Simulation summary

We ran HSE06 on HfCu₂K₂Se₄ [C2/m] and found that its computed band gap is 0.66 eV.
We ran r2SCAN+rVV10 on Ga₄AsSe₃ [I4/mmm] (remark: with most of the surface rearranged) and found that its elongation of the equilibrium shape is 1.01, its flatness of the equilibrium shape is 1, its share of the equilibrium shape on its main form of face is 41 %, its mean surface energy of the equilibrium shape is 0.51 J/m², its formation energy of a 5 nm particle is -0.284 eV per atom and its sphericity of the equilibrium shape is 0.95.